the relaxation of a second structure type (r2SCAN) predicts that cubic ZrAuTl (#216) has a calculated change of the functional's gap to the ZrBeSi-type form of -0.45 eV and a change of volume to the ZrBeSi-type form of -8.5 %. r2SCAN+rVV10 gives Cu2TaNiS4 (P-42m) (remark: the magnetic order is undecided) a largest atomic moment of 0.81 μB, a magnetisation of 0.07 T, a size of the spin polarisation at Fermi level of 100 % and a lead of parallel spins over the best other order of 1 meV per magnetic atom.